First-principles data

Within optPBE-vdW, Zr<sub>3</sub>O(10-10) in R-3c (thickness t = 6.5 Å) is found to have a work function φ of 3.31 eV.
Na<sub>2</sub>AgAuPb<sub>2</sub>Se<sub>4</sub> in P-1 was studied in r2SCAN, where its ΔE<sub>f</sub> equals -0.67 eV/atom.
Sc4AsSe3 in Cmmm was studied in r2SCAN, where its cell volume per atom equals 20.6 Å^3/atom.
A two-dimensional crystal of GaSF in Pnnm (2 ML) was studied in r2SCAN, where its calculated E<sub>gap</sub> equals 4.18 eV.
Ta<sub>5</sub>Ru(110) in P4/mmm (thickness t = 11.3 Å) was studied in rev-vdW-DF2, where its work function φ equals 4.89 eV.
Within r2SCAN, the point defect Cd<sub>Cu</sub> in Pt<sub>4</sub>Cu in C2/m (1 of 6 replaced) is found to have a cell length a of 8.715 Å, a lattice parameter b of 3.908 Å, a unit-cell parameter c of 6.161 Å, a mean distance between the dopant and its 12 nearest neighbours of 2.801 Å and a ΔV/V (per-atom volumes) of 1.544 %.
Within HSE03, Cd<sub>2</sub>Cu<sub>3</sub>Si in P6<sub>3</sub>/mmc (remark: doubtful) is found to have an average DOS within approximately ±0.4 eV of the Fermi level of 0.183 states/eV per atom.
HfMoN in P4/nmm was studied in HSE06, where its average DOS within approximately ±0.4 eV of the Fermi level equals 0.300 states/eV per atom.